Computed values

Interstitial Ru in zinc-blende GaAs (F-43m) (net spin 1 μB at charge +1 and 2 μB at charge 0) was studied in HSE, where its transition level above valence band (+1/0) equals 0.59 eV and its transition level below conduction band (+1/0) equals 0.76 eV.
N on O's site next to a vacancy of O in beta-Ga2O3 (C2/m) (on the O site with 4 Ga neighbours at a mean 2.01 Å and the O site with 4 Ga neighbours at a mean 2.01 Å, net spin 1 μB at charge +2 and 0 μB at charge +1, in a metastable form at charge +2) was studied in HSE06 + one-dimensional multiphonon theory (remark: other routes probably dominate; depends on where the coupling is taken; such values missed their lab check badly, and real capture can be far faster), where its direct multiphonon capture cross-section at 300 K (electron capture at charge +2) equals 4.3e-19 cm², its direct multiphonon capture cross-section at 150 K (electron capture at charge +2) equals 6.4e-20 cm², its direct multiphonon capture cross-section at 450 K (electron capture at charge +2) equals 2.8e-18 cm², its direct multiphonon capture coefficient at 300 K (electron capture at charge +2) equals 9.7e-12 cm³/s and its activation energy of the capture cross-section near 300 K (electron capture at charge +2) equals 0.11 eV.